DFT results

BiTaO4 (P-1), interstitial Li by r2SCAN, against HSE06's band edges => donor ionization energy 0.41 eV, acceptor level above the VBM 3.77 eV, ionisation energy of the defect's deepest level with respect to the closer band edge 0.41 eV
orthorhombic In2SnTe (No. 63) by r2SCAN+rVV10 => incompressibility 44 GPa
rhombohedral Sr2Au6Zn3 (No. 167) by DFT (r2SCAN) => incompressibility 87 GPa
In5As3Se3 (Cm), neutral Se vacancy, Se-rich by r2SCAN+rVV10 => formation energy E_f 2.46 eV
orthorhombic Ti2VO5 (No. 63) by hybrid DFT (HSE06) => calculated Eg^dir 0.87 eV, theoretical density 4.08 g/cm^3, ΔE vs. competing phases 19 meV/atom
rhombohedral MgZr3Co8 (No. 160) by DFT (r2SCAN) => minimum site-exchange energy of two unlike atoms -0.16 eV
(10-10) 2H-AlN surface by DFT (r2SCAN) => ionization potential (IP) 5.79 eV [lab value: AlN (P63mc): ionisation energy = 9.5 eV (air-exposed epitaxial film, unchanged after sputter and anneal, synchrotron ARUPS)]
CsDyZnSe3 (Cmcm) by r2SCAN+rVV10 (remark: 4f moments left out) => net magnetization 0.00 μB/atom
tetragonal Ta5Be2As (No. 140) by DFT (r2SCAN) => formation energy per atom -0.40 eV atom⁻¹
rhombohedral Ba3Y4O9 (No. 155) by r2SCAN+rVV10 => mean atomic volume 16.9 Å^3/atom
tetragonal Be2SnSiP4 (No. 82) by DFT (r2SCAN) => theoretical density 3.28 g/cm^3, ΔE vs. competing phases 18 meV/atom, cohesive energy Ec 3.99 eV atom⁻¹
monoclinic Pd2P2O7 (No. 15) by DFT (r2SCAN) => theoretical density 4.61 g/cm^3, ΔE vs. competing phases -3 meV/atom, cohesive energy Ec 4.79 eV atom⁻¹